According to r2SCAN+rVV10, Pm-3m PbTiO3(110) on P-3m1 CaI2(0001) has a work of separation of 0.256 J/m², a shortest distance across of 3.36 Å and an interface dipole of 0.274 eV.
At the DFT-HSE06 level, SrGa2As2O7 [R32] shows a theoretical band gap of 5.38 eV.
According to DFT-r2SCAN, amorphous SiO2/HfO2 with an oxide layer of Tm (remark: a learned potential made the glass) has a threshold shift of -0.266 V, an added thickness of 2.54 Å and an energy per cation from its crystalline oxide of 0.171 eV.
According to r2SCAN+rVV10, α-Ta(110) deposited on tetragonal AgAlSe2(101), coincidence cell 2 has a shortest distance across of 2.60 Å and an interface dipole of 0.754 eV.